Simulation summary

Task: estimate the DFT-LDA result for a 2D slab of VYS₆ (under an in-plane biaxial strain of +4.8%) (remark: doubtful).
Answer: work function 6.25 eV

Q: What does HSEsol give for a sheet of Ta4SeTe (remark: doubtful: this k-mesh is coarse for a metal)?
A: The work function is 3.79 eV.

Task: estimate the HSE result for a 2D slab of GeSc₂S₂Te₂ (under an in-plane biaxial strain of +1%) (remark: doubtful).
Answer: work function 5.10 eV

Task: estimate the r²SCAN result for a 2D slab of WMo₃Te₈.
Answer: work function 4.65 eV

Q: What does revPBE+SOC give for a sheet of ReSTe (remark: doubtful)?
A: The work function is 4.61 eV.

Q: What does HSE give for a 2D slab of C (-1% in-plane uniaxial strain perpendicular to the shortest lattice vector) (remark: doubtful)?
A: The work function is 4.24 eV.

Task: estimate the GGA-PBEsol result for a sheet of NbSe2.
Answer: work function 5.58 eV

Task: estimate the GGA-PBE result for a 2D slab of ReTiS₄.
Answer: work function 5.82 eV

Q: What does GGA-PBEsol give for a 2D slab of TiTa₃Se₈?
A: The work function is 4.89 eV.

Task: estimate the revPBE result for a 2D slab of ReMoNb₂SeS₇ (under an in-plane biaxial strain of +1.5%) (remark: doubtful).
Answer: work function 5.33 eV

Task: estimate the DFT-LDA result for a 2D slab of HgSnTeSe (+1.5% in-plane uniaxial strain perpendicular to the shortest lattice vector) (remark: doubtful).
Answer: work function 4.95 eV

Q: What does GGA-PBEsol give for a 2D slab of WNbS₄?
A: The work function is 5.93 eV.

Q: What does GGA-PBEsol give for a 2D slab of MoVO₅ (+2% in-plane uniaxial strain perpendicular to the shortest lattice vector)?
A: The work function is 5.42 eV.

Task: estimate the GGA-PBEsol result for a sheet of ZnAl2S4 (remark: doubtful).
Answer: work function 3.27 eV

Task: estimate the HSE03 result for a 2D slab of TiWSe₄ (remark: doubtful: this k-mesh is coarse for a metal).
Answer: work function 5.78 eV

Task: estimate the GGA-PBEsol result for a 2D slab of Hf₄SeS₃Te₄ (under an in-plane biaxial strain of -1%) (remark: doubtful).
Answer: work function 4.79 eV